First-principles data

HISS run on monoclinic hafnium(IV) oxide, interstitial C (C(i)), M_tot = 1 μ_B at q = -1, M_tot = 0 μ_B at q = -2, metastable state at q = -1 (remark: one charge is never the lowest (negative U); the host also self-traps holes; such values missed their lab check) finished: vertical emission energy if radiative (hole capture at charge -2) = 2.83 eV, vertical photoionization energy (hole release from charge -1) = 5.30 eV